Computed values

Formula & Space group & Functional & Remark & Result \\
\hline
Na2TlAsSe4 & I-42m, tetragonal & PET-OMat-S (machine-learned potential) & - & stiffness matrix element C11 36.10 GPa; stiffness matrix element C12 14.89 GPa; stiffness matrix element C13 12.88 GPa; stiffness matrix element C33 20.41 GPa; stiffness matrix element C44 7.83 GPa \\
LiBiTi2O6 & P4mm, tetragonal & DFT-PBEsol & doubtful: the cell is unstable against strain in DFT & stiffness matrix element C11 231.6 GPa; stiffness matrix element C12 36.46 GPa; stiffness matrix element C13 61.77 GPa; stiffness matrix element C33 54.69 GPa; stiffness matrix element C44 -22.07 GPa \\
Rb3RhF6 & R-3, rhombohedral & DFT (LDA) & - & stiffness matrix element C11 68.54 GPa; stiffness matrix element C12 45.03 GPa; stiffness matrix element C13 31.48 GPa; stiffness matrix element C33 48.75 GPa; stiffness matrix element C44 8.97 GPa; Γ-point frequency of the computational cell's topmost phonon branch 553.4 cm-1 \\
Cs2NaTaTe4 & I-42m, tetragonal & PET-OMat-S (machine-learned potential) & - & stiffness matrix element C11 22.90 GPa; stiffness matrix element C12 5.45 GPa; stiffness matrix element C13 3.72 GPa; stiffness matrix element C33 25.19 GPa; stiffness matrix element C44 0.67 GPa; Γ-point frequency of the computational cell's topmost phonon branch 206.3 cm-1 \\
ScNaSSe & R3m, rhombohedral & DFT-PBEsol & doubtful: the cell is unstable against strain in DFT & stiffness matrix element C11 87.07 GPa; stiffness matrix element C12 29.77 GPa; stiffness matrix element C13 24.11 GPa; stiffness matrix element C33 103.6 GPa; stiffness matrix element C44 -13.99 GPa \\
Fe4Sn3 & I4/mmm, tetragonal & DFT-PBEsol & doubtful: the cell is unstable against strain in DFT & stiffness matrix element C11 134.4 GPa; stiffness matrix element C12 56.97 GPa; stiffness matrix element C13 49.94 GPa; stiffness matrix element C33 93.78 GPa; stiffness matrix element C44 -57.15 GPa \\
BaSrPdGa & R3m, rhombohedral & PET-OMAD-S (machine-learned potential) & - & stiffness matrix element C11 40.72 GPa; stiffness matrix element C12 21.50 GPa; stiffness matrix element C13 -0.05 GPa; stiffness matrix element C33 -0.01 GPa; stiffness matrix element C44 -0.02 GPa \\
ZrRuPdGa & F-43m & PET-OMat-S (machine-learned potential) & doubtful: the cell is unstable against strain in DFT & stiffness matrix element C11 129.6 GPa; stiffness matrix element C12 179.1 GPa; stiffness matrix element C44 58.48 GPa \\
Au2GeSb & R-3m, rhombohedral & PET-OMAD-S (machine-learned potential) & doubtful: it relaxed to a cell whose proportions differ from the given one's by over 8% & stiffness matrix element C11 131.8 GPa; stiffness matrix element C12 86.69 GPa; stiffness matrix element C13 84.60 GPa; stiffness matrix element C33 100.1 GPa; stiffness matrix element C44 26.89 GPa \\
Au2ZrCl6 & P-3m1 & SevenNet-l3i5 (machine-learned potential) & doubtful: it relaxed to a cell whose proportions differ from the given one's by over 8% & stiffness matrix element C11 -60.62 GPa; stiffness matrix element C12 112.5 GPa; stiffness matrix element C13 0.75 GPa; stiffness matrix element C33 2.68 GPa; stiffness matrix element C44 0.19 GPa; Γ-point frequency of the computational cell's topmost phonon branch 325.5 cm-1 \\
Co2RhAl & P4/mmm & HISS & doubtful: the cell is unstable against strain in DFT & stiffness matrix element C11 -67.74 GPa; stiffness matrix element C12 377.4 GPa; stiffness matrix element C13 77.53 GPa; stiffness matrix element C33 64.24 GPa; stiffness matrix element C44 -39.42 GPa \\
SrSc2S4 & I422, tetragonal & PET-MAD-S 1.6+D3(BJ) (machine-learned potential) & doubtful: the cell is unstable against strain in DFT & stiffness matrix element C11 63.70 GPa; stiffness matrix element C12 11.29 GPa; stiffness matrix element C13 13.64 GPa; stiffness matrix element C33 131.3 GPa; stiffness matrix element C44 -2.78 GPa \\
Ag4RhCu & I422, tetragonal & MACE-MPA-0 (machine-learned potential) & doubtful: the cell is unstable against strain in DFT & stiffness matrix element C11 92.80 GPa; stiffness matrix element C12 106.1 GPa; stiffness matrix element C13 68.45 GPa; stiffness matrix element C33 134.1 GPa; stiffness matrix element C44 18.69 GPa \\
ScRhS & F-43m, cubic & MACE-MPA-0 (machine-learned potential) & - & stiffness matrix element C11 119.8 GPa; stiffness matrix element C12 120.5 GPa; stiffness matrix element C44 -5.03 GPa \\
Sr2Hg2PAs & P-6m2 & PET-OMat-S (machine-learned potential) & - & stiffness matrix element C11 42.39 GPa; stiffness matrix element C12 67.07 GPa; stiffness matrix element C13 24.19 GPa; stiffness matrix element C33 47.38 GPa; stiffness matrix element C44 15.73 GPa \\
TaPt & P4/mmm, tetragonal & EAM (force field) & doubtful: it relaxed to a cell whose proportions differ from the given one's by over 8% & stiffness matrix element C11 350.8 GPa; stiffness matrix element C12 91.95 GPa; stiffness matrix element C13 151.4 GPa; stiffness matrix element C33 243.7 GPa; stiffness matrix element C44 40.60 GPa \\
NbO & P4/nmm & DFT-PBEsol & doubtful: the cell is unstable against strain in DFT & stiffness matrix element C11 390.3 GPa; stiffness matrix element C12 328.7 GPa; stiffness matrix element C13 157.5 GPa; stiffness matrix element C33 255.4 GPa; stiffness matrix element C44 -54.30 GPa \\
tetragonal scheelite LuNbO4 & - & SevenNet-l3i5 (machine-learned potential) & doubtful: the cell is unstable against strain in DFT & stiffness matrix element C11 268.1 GPa; stiffness matrix element C12 117.6 GPa; stiffness matrix element C13 76.62 GPa; stiffness matrix element C33 220.6 GPa; stiffness matrix element C44 34.19 GPa \\
TiNiCu2 & P4/nmm, tetragonal & EAM (force field) & doubtful: it relaxed to a cell whose proportions differ from the given one's by over 8% & stiffness matrix element C11 114.9 GPa; stiffness matrix element C12 117.7 GPa; stiffness matrix element C13 96.82 GPa; stiffness matrix element C33 119.9 GPa; stiffness matrix element C44 76.84 GPa \\
ZrSi3C4 & P-4m2, tetragonal & GFN1-xTB (tight binding) & doubtful: the cell is unstable against strain in DFT & stiffness matrix element C11 346.9 GPa; stiffness matrix element C12 62.08 GPa; stiffness matrix element C13 124.3 GPa; stiffness matrix element C33 236.3 GPa; stiffness matrix element C44 -5.00 GPa \\
In3BP4 & R3m & GFN1-xTB (tight binding) & - & stiffness matrix element C11 69.10 GPa; stiffness matrix element C12 82.04 GPa; stiffness matrix element C13 58.98 GPa; stiffness matrix element C33 146.3 GPa; stiffness matrix element C44 23.16 GPa \\
Cu4PtAl5 & P4/mmm, tetragonal & MACE-MPA-0 (machine-learned potential) & - & stiffness matrix element C11 109.4 GPa; stiffness matrix element C12 129.0 GPa; stiffness matrix element C13 117.0 GPa; stiffness matrix element C33 191.8 GPa; stiffness matrix element C44 73.36 GPa \\
LiPbIrH6 & F-43m & LC-ωPBE & doubtful: the cell is unstable against strain in DFT & stiffness matrix element C11 83.61 GPa; stiffness matrix element C12 31.95 GPa; stiffness matrix element C44 -18.30 GPa \\
HfSi3C4 & R3m, rhombohedral & DFT-PBEsol & doubtful: the cell is unstable against strain in DFT & stiffness matrix element C11 343.4 GPa; stiffness matrix element C12 140.7 GPa; stiffness matrix element C13 80.68 GPa; stiffness matrix element C33 459.8 GPa; stiffness matrix element C44 -223.9 GPa \\
Sr2HfO3F2 & P4/nmm, tetragonal & SevenNet-l3i5 (machine-learned potential) & doubtful: the cell is unstable against strain in DFT & stiffness matrix element C11 145.9 GPa; stiffness matrix element C12 42.36 GPa; stiffness matrix element C13 64.07 GPa; stiffness matrix element C33 108.4 GPa; stiffness matrix element C44 -171.0 GPa \\
SrAu2O2 & I41/amd & MACE-MPA-0 (machine-learned potential) & - & stiffness matrix element C11 91.73 GPa; stiffness matrix element C12 22.92 GPa; stiffness matrix element C13 46.36 GPa; stiffness matrix element C33 147.6 GPa; stiffness matrix element C44 -33.02 GPa; Γ-point frequency of the computational cell's topmost phonon branch 506.4 cm-1 \\
BaSb2O4 & R-3m, rhombohedral & optB88-vdW & doubtful: the cell is unstable against strain in DFT & stiffness matrix element C11 82.26 GPa; stiffness matrix element C12 87.82 GPa; stiffness matrix element C13 28.73 GPa; stiffness matrix element C33 62.60 GPa; stiffness matrix element C44 12.79 GPa \\
Ti2GaAl & Fm-3m, cubic & DFT-PBEsol & doubtful: the cell is unstable against strain in DFT & stiffness matrix element C11 55.18 GPa; stiffness matrix element C12 153.5 GPa; stiffness matrix element C44 58.20 GPa \\
MgSrNF & R3m & DFT-PBEsol & doubtful: the cell is unstable against strain in DFT & stiffness matrix element C11 126.9 GPa; stiffness matrix element C12 24.70 GPa; stiffness matrix element C13 -11.47 GPa; stiffness matrix element C33 21.18 GPa; stiffness matrix element C44 -19.03 GPa \\
RuCu2Ag & F-43m, cubic & DFT-HSE06 & doubtful: the cell is unstable against strain in DFT & stiffness matrix element C11 101.3 GPa; stiffness matrix element C12 130.1 GPa; stiffness matrix element C44 56.88 GPa \\
Ti5Ag3 & P-4m2 & EAM (force field) & - & stiffness matrix element C11 199.6 GPa; stiffness matrix element C12 63.20 GPa; stiffness matrix element C13 61.87 GPa; stiffness matrix element C33 194.3 GPa; stiffness matrix element C44 -0.60 GPa \\
Cs6OS2 & P-3m1, trigonal & MACE-MPA-0 (machine-learned potential) & - & stiffness matrix element C11 27.39 GPa; stiffness matrix element C12 15.17 GPa; stiffness matrix element C13 12.79 GPa; stiffness matrix element C33 24.75 GPa; stiffness matrix element C44 -1.69 GPa; Γ-point frequency of the computational cell's topmost phonon branch 219.4 cm-1 \\